Simulation summary

C2H8I3NSn (space group Pna21) / r2SCAN+rVV10 / electron effective mass along a: 0.94 mₑ / electron effective mass along [010]: 2.1 mₑ / effective electron mass in the c direction: 3.9 mₑ
Ca2PdSi2 (space group C2/m, No. 12) / r2SCAN meta-GGA / mean Bader atomic volume of calcium: 14.0 Å³ / mean Bader atomic volume of palladium: 23.9 Å³ / mean Bader atomic volume of silicon: 26.1 Å³
LiSeH·H2O (space group C2/m, No. 12) / r2SCAN+rVV10 / heat of formation: -0.91 eV/atom
NaGeAs3 (space group P21/m, No. 11) / r2SCAN+rVV10 / electron effective mass m_e* at 5° to [10−1]: 0.099 mₑ / electron effective mass m_e* at 21° to [101]: 0.27 mₑ / electron effective mass along [010]: 1.4 mₑ